Computed values

Br7K3Ti (Cm, #8) was studied in r²SCAN+rVV10 shifted to the HSE06 gap, where its direct absorption coefficient at 589 nm equals 3.7 per μm.
CsPo2Ti (C2/c, #15) was studied in r²SCAN+rVV10 shifted to the HSE06 gap, where its direct absorption coefficient at 589 nm equals 6.8 per μm.
C16H10Cl2N2O4 (P21/c) was studied in r²SCAN+rVV10 shifted to the HSE06 gap, where its direct absorption coefficient at 589 nm equals 7.1 per μm.
Within r²SCAN+rVV10 shifted to the HSE06 gap, K2P2Pt (Cmcm, #63) is found to have a direct absorption coefficient at 589 nm of 21 per μm.
As2CaCs3O8 (C2/m, #12) was studied in r²SCAN shifted to the HSE06 gap, where its direct absorption coefficient at 589 nm equals 2.0 per μm.
AgCa2O6W (P1, #1) was studied in r²SCAN shifted to the HSE06 gap, where its direct absorption coefficient at 589 nm equals 7.2 per μm and its photovoltaic efficiency limit of a 0.5 μm film from direct optical transitions equals 23.5 %.
CsRhF6 (R-3) was studied in r²SCAN shifted to the HSE06 gap, where its direct absorption coefficient at 589 nm equals 14 per μm.
Within r²SCAN+rVV10 shifted to the HSE06 gap, Ag5Cl8K (P-1, #2) is found to have a direct absorption coefficient at 589 nm of 14 per μm.
Within r²SCAN+rVV10 shifted to the HSE06 gap, Ag2AuCl6Pd (P1, #1) is found to have a direct absorption coefficient at 589 nm of 14 per μm.
O8PdRbS2 (P-1, #2) was studied in r²SCAN shifted to the HSE06 gap, where its direct absorption coefficient at 589 nm equals 22 per μm.
Within r²SCAN+U shifted to the HSE06 gap, Cr2O8Sr3Y (P1, #1) is found to have a direct absorption coefficient at 589 nm of 4.4 per μm.
Within r²SCAN+U shifted to the HSE06 gap, Cl2FMn (C2/m, #12) is found to have a direct absorption coefficient at 589 nm of 2.9 per μm.
Br3Cl3Zr2 (P-62m, #189) was studied in r²SCAN+rVV10 shifted to the HSE06 gap, where its direct absorption coefficient at 589 nm equals 22 per μm.
Within r²SCAN+rVV10 shifted to the HSE06 gap, K2PtCl6-type Cl6Cs2Rh is found to have a direct absorption coefficient at 589 nm of 0.43 per μm and a photovoltaic efficiency limit of a 0.5 μm film from direct optical transitions of 23.5 %.
Within r²SCAN+U shifted to the HSE06 gap, Cl4KU (C2/c, #15) is found to have a direct absorption coefficient at 589 nm of 3.0 per μm.
Within r²SCAN+U+rVV10 shifted to the HSE06 gap, Br7Li2Mn2 (C2/m, #12) is found to have a direct absorption coefficient at 589 nm of 12 per μm.
Ba2Se5Te (Cm, #8) was studied in r²SCAN+rVV10 shifted to the HSE06 gap, where its direct absorption coefficient at 589 nm equals 36 per μm.
Se2F (P1) was studied in r²SCAN+rVV10 shifted to the HSE06 gap, where its direct absorption coefficient at 589 nm equals 7.9 per μm.
PtSeBr2 (P-1) was studied in r²SCAN+rVV10 shifted to the HSE06 gap, where its direct absorption coefficient at 589 nm equals 8.5 per μm.
Within r²SCAN+rVV10 shifted to the HSE06 gap, BiCl6Pd (C2/m, #12) is found to have a direct absorption coefficient at 589 nm of 40 per μm.
Within r²SCAN+rVV10 shifted to the HSE06 gap, F5O2Zr (Cmmm, #65) is found to have a direct absorption coefficient at 589 nm of 29 per μm.
Within r²SCAN+rVV10 shifted to the HSE06 gap, AuBr2CsF (I4/mmm, #139) is found to have a direct absorption coefficient at 589 nm of 36 per μm.
RbAgNpSe3 (Cmcm) was studied in r²SCAN+rVV10 shifted to the HSE06 gap, where its direct absorption coefficient at 589 nm equals 12 per μm.
CsBiHgTe3 (Cmcm) was studied in r²SCAN+rVV10 shifted to the HSE06 gap, where its direct absorption coefficient at 589 nm equals 27 per μm.
C34H22N2S6 (P-1, #2) was studied in r²SCAN+rVV10 shifted to the HSE06 gap, where its direct absorption coefficient at 589 nm equals 19 per μm.
C18H10BF2N3 (P-1, #2) was studied in r²SCAN+rVV10 shifted to the HSE06 gap, where its direct absorption coefficient at 589 nm equals 8.5 per μm.
CoK3Rh2Se6 (C2/m, #12) was studied in r²SCAN shifted to the HSE06 gap, where its direct absorption coefficient at 589 nm equals 5.1 per μm.
TlPdCl6 (C2/m) was studied in r²SCAN+rVV10 shifted to the HSE06 gap, where its direct absorption coefficient at 589 nm equals 18 per μm.
IrLiO6Sr3 (C2/c, #15) was studied in r²SCAN shifted to the HSE06 gap, where its direct absorption coefficient at 589 nm equals 11 per μm.
Within r²SCAN+U shifted to the HSE06 gap, PaUO4 (I41/amd) is found to have a direct absorption coefficient at 589 nm of 17 per μm.
Within r²SCAN shifted to the HSE06 gap, YbTcSi2O7 (C2) is found to have a direct absorption coefficient at 589 nm of 0.56 per μm and a photovoltaic efficiency limit of a 0.5 μm film from direct optical transitions of 17.8 %.
La2TiVS6 (P21/c) was studied in r²SCAN shifted to the HSE06 gap, where its direct absorption coefficient at 589 nm equals 8.2 per μm.